In2Al2P3As in P3m1, no. 156, (11-20) face, t_film = 4.0 Å / hybrid DFT (HSE06) / surface energy γ: 0.6 J m⁻²
AgCu2Al in P4mm, no. 99 / DFT (PBEsol) (remark: without LO-TO splitting) / top zone-centre optical mode: 281 cm^-1
YRh2PdGa4 in R-3m / DFT (r2SCAN) / electronic DOS in a window of about ±0.2 eV centered on the Fermi energy: 0.413 states/eV per atom
Ca2Zn2Bi3 in P-1, no. 2 / DFT (r2SCAN) / electronic DOS in a window of about ±0.4 eV centered on the Fermi energy: 0.115 states/eV per atom
Cd4ZnS4Se in R3m, no. 160, (11-20) face, t_film = 6.1 Å / hybrid DFT (HSE06) / surface energy γ: 0.4 J m⁻²
Hf6Fe5Ni in Immm, no. 71, (001) face, t_film = 13.2 Å / DFT (r2SCAN) / surface energy γ: 2.5 J m⁻²
YCu4Al2 in I4/mmm, no. 139, (101) face, t_film = 11.9 Å / hybrid DFT (HSE06) / E_vac − E_F: 4.6 eV
K3GaH6 in Fm-3m, no. 225 / PBEsol+D3(BJ) / formation energy: -0.2 eV per atom